DFT results

BaCaAu4 (P6/mmm, #191) was studied in the Boltzmann equation for a metal (on r2SCAN's electron-phonon coupling, with PBEsol's spin-orbit correction), where its conduction-electron mean free path at 300 K calculated with r2SCAN plus any correction for spin-orbit interaction equals 9.3 nm, its phonon-limited electrical resistivity at 300 K equals 22.63 μΩ·cm, its electrical resistivity of a square nanowire 8 nm wide at 300 K (r2SCAN, with any SOC correction) equals 30.1 μΩ·cm, its r2SCAN Drude scattering time τ of electrons at 300 K, including any SOC correction equals 11.0 fs, its resistivity anisotropy ρ_max/ρ_min (r2SCAN, with any spin-orbit correction) equals 4.34 and its r2SCAN electron-phonon resistivity at 300 K in the lowest-resistivity direction, including any SOC correction equals 16.82 μΩ·cm. Within DFT (r2SCAN), Ca4YIr (I4/m) is found to have a plasma frequency anisotropy ωp,mid/ωp,max along the principal axes of 0.90, an α_sol (flat surface) of 40 %, a luminous transmittance in daylight (10 nm film) of 51 %, a −ε1/ε2 at 633 nm of 0.84, a reflectance R at λ = 633 nm of 64 % and a 633 nm reflectivity contrast between light polarizations of 13 points. Cs2Er2W2SiO12 (P2_12_12_1, #19) was studied in PBE0, where its density equals 5.59 g/cm³ and its ΔE vs. competing phases equals 35 meV/atom. Sc3B3N (Cmcm) (spin-orbit: if heavy) was studied in phonons alone in r2SCAN, at 300 K, where its phonon-limited electrical resistivity at 300 K (r2SCAN, including any spin-orbit correction) equals 24.10 μΩ·cm and its conduction-electron mean free path at 300 K calculated with r2SCAN plus any correction for spin-orbit interaction equals 8.1 nm. Li2Sn2Te3 (R-3m, #166) was studied in hybrid DFT (HSE06), where its calculated minimum direct band gap equals 0.70 eV. Within hybrid DFT (HSE06), Cs3SrSiS4I (P2_1, #4) is found to have a calculated minimum direct band gap of 3.83 eV and a calculated Eg (with SOC) of 3.81 eV. Within hybrid DFT (HSE06), KNa2CoV2O8 (P-3m1, #164) is found to have a calculated E_gap of 3.98 eV. SrCrF4 (I4/mcm, #140) was studied in Boltzmann equation in the hybrid HSE06 (remark: without scattering by spins), where its κL,max/κL,min (HSE06, 300 K) equals 1.1, its smallest eigenvalue of the HSE06 κl tensor at 300 K equals 3.55 W/mK and its HSE06-BTE ⟨κl⟩ at 300 K equals 3.66 W/mK. Within r2SCAN+rVV10, Cs2SnCl4 (110) (I4/mmm, #139) (remark: may be polar) is found to have a specific surface energy of 0.37 J/m2. OF (C2) was studied in hybrid DFT (HSE06), where its calculated E_gap equals 4.46 eV. Within r2SCAN+rVV10, Ca4SnTe5 (R-3m, #166) is found to have a net spin moment of 0.00 Bohr magnetons per atom. Ta9Os8AuSn3Sb6 (P31m, #157) was studied in hybrid DFT (HSE06), where its calculated E_gap equals 1.24 eV. BeSi2B2 (Pnma) was studied in DFT (r2SCAN), where its density equals 2.71 g/cm³, its ΔE vs. competing phases equals 143 meV/atom and its cohesive energy (E_coh) equals 5.02 eV per atom. Within hybrid DFT (HSE06), sillenite Bi12TiO20 is found to have a calculated minimum direct band gap of 4.01 eV, a density of 8.90 g/cm³ and a ΔE vs. competing phases of 0 meV/atom. In experiments on Bi12TiO20 (I23), the density is 9.1 g/cm³ (sillenite, single crystal, pycnometry). Within r2SCAN+U+rVV10, WCl3 (P6_3/mcm, #193) is found to have a net spin moment of 0.00 Bohr magnetons per atom. Li2MgB3 (21-30) (P6_3/mmc, #194) was studied in r2SCAN+rVV10, where its workfunction equals 3.19 eV.